Calculated properties

Calculations on CdAl2GeP4 (I-42m) (temperature: 300) with DFT (r2SCAN) yield a lattice contribution to the c-axis thermal conductivity at 300 K from Boltzmann transport theory at the r2SCAN level of 18.67 W/(m K).
Calculations on the (11-20) surface of Ag3Au3Ge10P12 (R3m) with r2SCAN+rVV10 yield a surface formation energy of 1.10 J/m2.
With r2SCAN with the coupling to phonons, we obtain for tetragonal SmNi₂B₂C (I4/mmm) a r2SCAN Sommerfeld coefficient of 8.21 mJ/(mol K²).
Calculations on cubic Mg₃NiO₄ (Pm-3m) (temperature: 300) with Boltzmann equation in PET-OMat, on a structure that the potential relaxed and DFT didn't yield a relative coherence contribution to the lattice thermal conductivity at 300 K (BTE, machine-learned potential) of 2.00 %, a relative weight of the four-phonon channel in the scattering of phonons that carry heat, from MLIP-based Boltzmann transport at 300 K of 7.0 %, a Λ at κ_cum/κ_L = 0.5 (MLP-based phonon BTE, 300 K) of 98.1 nm, a MLIP lattice thermal conductivity in the a direction at 300 K from the phonon BTE of 26.98 W/(m K), a b-axis lattice thermal conductivity at 300 K (machine-learned interatomic potential, phonon BTE) of 26.98 W/(m K) and a MLIP-based BTE lattice thermal conductivity along c at 300 K of 26.98 W/(m K).
Calculations on orthorhombic MgHg₂Se₃ (Cmc2₁) with r2SCAN+rVV10 yield a ρ of 6.56 g/cc, an E_hull (compound itself excluded from the hull) of 36 meV per atom and a cohesive energy of the solid of 2.51 eV/atom.
Calculations on monoclinic Tl₂Ti₂O₇ (P2₁/c) with DFT (r2SCAN) yield a shear modulus of elasticity of 64 GPa and an E-modulus of 168 GPa.
With Boltzmann equation in r2SCAN+rVV10, we obtain for cinnabar-type mercury selenide (temperature: 300) a Tr(κ_L)/3 at 300 K from DFT (r2SCAN) and the Boltzmann transport equation of 0.62 W/(m K), a worst-direction phonon thermal conductivity k_ph at 300 K (Boltzmann transport, r2SCAN) of 0.54 W/(m K), a κ_ph anisotropy ratio (max/min, 300 K, r2SCAN-BTE) of 1.44, a ⟨Γ/ω⟩ (phonon BTE, r2SCAN, 300 K) of 4.42 % and a coherence fraction κ_C/(κ_P + κ_C) at 300 K from r2SCAN BTE calculations of 15.75 %. Measurements on HgSe (F-43m) find a thermal conductivity of 1 W/(m K) (300 K).
Calculations on tetragonal PrTa₂Si₂C (P4/mmm) with DFT (r2SCAN) (remark: 4f moments left out) yield a magnetization M of 0.00 μ_B/atom.
With DFT (r2SCAN), we obtain for orthorhombic ordered Ge₀.₈₇₅Si₀.₁₂₅O₂ (Immm) (temperature: 300) a lattice contribution to the c-axis thermal conductivity at 300 K from Boltzmann transport theory at the r2SCAN level of 36.02 W/(m K).
With DFT (r2SCAN), we obtain for tetragonal Zn₂Ge₅N₈(211) surface (P-42m) (remark: may be polar) a surface formation energy of 1.92 J/m2.
With r2SCAN+rVV10, we obtain for monoclinic BaNbF₇ (P2₁/m) (gap: HSE06, wavelength: 589, thickness: 500) a theoretical Kane energy at the minimum direct band gap of 0.02 eV.
With r2SCAN+rVV10, we obtain for Zn2SiSe4 (P-42m) a ΔH_f of -0.66 eV/atom.